r²SCAN+rVV10 gives wurtzite-type AlN with zinc substituted on 16.7% and zirconium on 16.7% of the cation sites ((0001) growth plane, +3% biaxial strain, disorder represented by a single quasi-random Al32Zn8Zr8N48 supercell) an average Born dynamical charge of Al transverse to the c axis of 2.65 e, a mean Born effective charge of aluminum parallel to the c axis of 2.83 e, an average Born dynamical charge of Zn transverse to the c axis of 1.90 e, a mean Born effective charge of zinc parallel to the c axis of 2.02 e, an average Born dynamical charge of Zr transverse to the c axis of 3.88 e and a mean Born effective charge of zirconium parallel to the c axis of 4.51 e.

binary-encounter-Bethe (BEB) theory on Hartree-Fock orbitals with an ωB97M-V threshold predicts that gaseous AgCl(CNMe) (name: chloro(methyl isocyanide)silver) (remark: not checked against measurements; Hartree-Fock's electronic state may differ from DFT's) has a k_ion (Maxwellian electrons, kBT = 2 eV) of 5.9e-16 m³/s, a k_ion (Maxwellian electrons, kBT = 3 eV) of 4e-15 m³/s, a k_ion (Maxwellian electrons, kBT = 5 eV) of 2.2e-14 m³/s and a k_ion (Maxwellian electrons, kBT = 10 eV) of 1e-13 m³/s.

r2SCAN predicts that wurtzite AlN with La on 16.7% of the cation sites ((0001) film at +3% biaxial strain, one quasi-random Al40La8N48 cell, uniform polarization reversal through the layered hexagonal structure) (remark: the same calculation in r2SCAN+rVV10 missed its lab check; real films switch at far lower fields) has an Ec,int from the path's maximum slope, forward direction of 26.6 MV/cm and an ideal coercive field from the steepest point of the switching energy profile, backward of 25.6 MV/cm.

LDA predicts that Ga,F-codoped monoclinic Hf0.5Zr0.5O2 (P21/c) with Ga on 6.25% of cation sites and F on 3.12% of anion sites (fully relaxed, single Hf15Zr15Ga2O62F2 SQS) has an orientationally averaged static dielectric constant, clamped cell of 18.1, an ε_min^S (static, smallest principal value) of 15.0, an intermediate principal static κ at fixed strain of 19.2 and a maximum principal value of the clamped static dielectric tensor (constant strain) of 20.1.

HSE06 gives Mo incorporated on the Si sublattice in 4H-SiC (k configuration on the Si sublattice, M(q = 0) = 2 μ_B, M(q = -1) = 3 μ_B) (remark: the spin is unsure; such energies were too low in their lab check) a vertical photoionization energy for electron emission from charge state -1 of 0.36 eV and a vertical transition energy for radiative hole capture, initial charge state -1 of 2.78 eV.

RPBE//r²SCAN+rVV10 predicts that the etch step CHF3(g) → CHF2 (on 1 Ir) + F (on 1 Ir) (CHF3 breaking its C-F bond) on clean Ir(111) surface (surface area of 1.02 nm² per cell) (remark: not checked against measurements) has an energy of adsorption before the reaction step (negative if bound) of 0.19 eV and an energy of reaction, separated reactants to product of 0.79 eV.

HSE06 gives polar orthorhombic (Pca21) Hf0.5Zr0.5O2 with Y on 6.25% of the cation sites, Ce on 3.12% of the cation sites and compensating vacancies on 1.56% of the O sites (stress-free, one quasi-random Zr15Hf14Y2CeO63 cell) (remark: not checked against measurements) a ⟨ε∞⟩ of 4.52.

transition-state theory on ωB97M-V//r²SCAN+rVV10 gives tricarbonyl(cycloheptatriene)molybdenum adsorbed on a full inhibitor layer of bis(dimethylamino)dimethylsilane (bound by SiMe2(NMe2)2 + H* → SiC4H12N* + C2H7N; 2.1 per nm²), less one molecule per cell, on amorphous SiO2 with 4.1 OH per 100 Å² of surface (1.45 nm² periodic slab, gas held at 10 Pa) (remark: not checked against measurements; one patch of a glass that a learned potential made; the reference layer relaxed to a lower form; the slab has a lower form; with estimated vibrations) a log₁₀ of the equilibrium fractional surface coverage of the undissociated molecule at 250 °C, reactions excluded of -6.3.